BAs (F-43m) with Sn on 6.25% of the B sites (2.3×10²¹ cm⁻³), periodic array of neutral dopants, at the undoped r2SCAN lattice, site symmetry -43m by r²SCAN (remark: not checked against measurements) => average Sn nearest-neighbor distance 2.437 Å, displacement of the Sn atom from its ideal lattice site 0.00 Å, mean NN distance dNN of the replaced atom (undoped host) 2.072 Å